Q: What does r2SCAN give for SnO2 (P42/mnm) with a substitutional cerium concentration of 1.1×10²¹ cm⁻³ (4.17% of the tin positions) (periodic dopants in charge state q = 0, undoped lattice parameters from r2SCAN, w/o SOC) (remark: the same calculation in HSE06 missed its lab check)?
A: The calculated change in the band gap on doping (between the host-like band edges) is 0.262 eV.

Task: estimate the a mean-field microkinetic model on r²SCAN+rVV10//rev-vdW-DF2 (worse than guessing on published processes) result for thermal ALD of RuSi on Ru/Si-terminated CsCl-type RuSi(110) from RuH2(PF3)4, then SiH3CH3 (doses: 10 Pa for 2 s then 100 Pa for 10 s, with 5 s purges) (remark: this model missed its lab check; growth from the precursor alone may be false; saturation is unsure, as dense layers rebuild the surface; no growth of RuSi, with solid C favoured; that may be false, as this functional puts deposition too far uphill).
Answer: net Ru growth per cycle (100 °C) 0.00 atoms/nm², net Si growth per cycle (100 °C) 0.00 atoms/nm², net Ru growth per cycle (300 °C) 0.00 atoms/nm² and net Si growth per cycle (300 °C) 0.00 atoms/nm²

Q: What does RPBE//rev-vdW-DF2 give for SiH3SiH2 on acac-precovered Ru(0001) (2.5 acac/nm²) (1.59 nm² cell, acac: acetylacetonate) (remark: the same calculation in rev-vdW-DF2 missed its lab check on clean surfaces; an adsorbate has partly split; an adsorbed state may be short-lived; the clean surface's cell may differ in width)?
A: The change in adsorption energy from the clean surface (positive if weaker) is 0.84 eV.

Task: estimate the r2SCAN result for interstitial H in amorphous In-Ga oxide (In:Ga = 3:1) (180-atom sample no. 4) (remark: a learned potential made the glass; not checked against measurements).
Answer: mean energy over all O sites, relative to the most stable form found (charge +1) 0.60 eV and standard deviation of the energy over all O sites (charge +1) 0.35 eV

Q: What does r²SCAN+rVV10//rev-vdW-DF2 give for CH3CHCHCCH on the (321) surface of molybdenum (remark: the same calculation in rev-vdW-DF2 missed its lab check on binding energies)?
A: The harmonic free energy of adsorption at 10 Pa (200 °C) is -3.61 eV, the harmonic free energy of adsorption at 10 Pa (300 °C) is -3.29 eV and the harmonic free energy of adsorption at 10 Pa (400 °C) is -2.98 eV.

Task: estimate the PBE0-D3(BJ) result for the gas-phase reaction HCOOH → CO2 + H2 (remark: the same calculation in ωB97M-V missed its lab check on main-group barriers).
Answer: activation enthalpy at 298 K (one step) 274.1 kJ/mol and activation entropy at 298 K and 1 bar (one step) -1 J/(mol K)

Q: What does HSE06 on r²SCAN geometries give for a Ga atom (bonded to 5 O; 2.99 Å from the defect) at interstitial H (charge -1; as H on metal; nearest metals Ga at 1.6 Å, Ga at 1.9 Å, Ga at 2.8 Å, Ga at 2.9 Å and Ga at 2.9 Å) in amorphous Ga2O3 (remark: such values missed their lab check; a learned potential made the glass; usually not the lowest form at this charge; the sign means little, as η is near 1)?
A: The quadrupole coupling C_Q of ⁷¹Ga is -19.9 MHz.

Q: What does r2SCAN give for an O atom (of a hydroxyl; neighbours Zn at 2.05 Å (which has 5 O), In at 2.21 Å (5 O), In at 2.37 Å (6 O); H at 0.981 Å; 0.98 Å from the defect) at interstitial H (charge +1; as a hydroxyl; nearest metals In at 2.6 Å, In at 2.6 Å, Zn at 2.8 Å, In at 2.8 Å and Zn at 3.0 Å) in low-density amorphous structure of InGaZnO4 at 4.75 grams per cubic centimetre (remark: such values missed their lab check; a learned potential made the glass)?
A: The quadrupole coupling C_Q of ¹⁷O is -6.38 MHz and the field-gradient asymmetry η is 0.61.

Task: estimate the HSE06 result for vacant O site in amorphous In–Ga–Zn oxide (In:Ga:Zn = 4:1:1) (averaged over sites, Fermi level at EC, chemical potential from ½O2) (remark: a learned potential made the glass; not checked against measurements; some of its traps are shallow in r2SCAN, and may ionise in a larger cell).
Answer: formation energy (charge 0) 3.44 eV

Task: estimate the ωB97M-V//ωB97X-D3(BJ) result for the gas-phase reaction W(OH)3⁻ → W(OH)2⁻ + OH (remark: not checked against measurements).
Answer: dissociation energy at 0 K 4.56 eV

Task: estimate the r2SCAN result for vacancy-mediated migration of Co in Mo2C [Pbcn, #60] (Mo-site substitution plus Mo vacancy, a < c < b cell convention).
Answer: Bader charge of Co (at the transition state) 0.25 e, magnetic moment of Co (at the transition state) 0.96 μB, relaxation volume (at the transition state) -10.2 Å³, shortest Co-C distance (at the transition state) 1.91 Å and shortest Co-Mo distance (at the transition state) 2.45 Å

Q: What does PBE0-D3(BJ) give for gaseous MoCl5I?
A: The Mo-Cl distance (centre to ligand) is 2.283 Å, the Mo-I distance (centre to ligand) is 2.654 Å, the intrinsic atomic orbital charge on the central Mo is 1.18 e and the Bader charge on the central Mo is 2.19 e.